Simulation summary

Q: What does r2SCAN meta-GGA give for xenotime-type scandium arsenate?
A: The hole self-trapping energy is 0.51 eV and the depth of the self-trapped hole's level is 1.63 eV.

Q: What does r2SCAN+rVV10 give for NaBaI3 (R-3)?
A: The volume is 45 Å³ per atom.